Calculated properties

Task: estimate the r²SCAN molecular dynamics result for the In recoil in InGaAs₂ (CuAu-ordered zinc blende structure, bonded to 4 As, 144-atom cell at 0 K, kicked about 3° off [001], 50° from pointing at a bonded neighbour, on a line that passes 2.0 Å from the As atom 1.7 Å ahead, one trajectory after a recoil of 18.8 eV).
Answer: Ga–In distance of closest approach in the simulation cell 2.90 Å and minimum In–In distance reached in the cell 2.23 Å